First-principles data

r2SCAN ΔSCF on r2SCAN+rVV10 geometries gives a surface N atom (bonded to 2 H and Al, and to B of the adsorbate; donating 2 H bonds to N; 0.1 Å above the adsorbate-free surface's top heavy atom) beside intact adsorbed BF3 on (3NH2 + NH3)/AlN(0001) with one adsorbate on each top-layer Al (surface concentration Γ = 1.00 nm⁻²) (remark: its lab check passed, but had no case like this; the slab has an unscreened polarization field) a final-state component of the N 1s CLS (referenced to the substrate line) of 0.99 eV.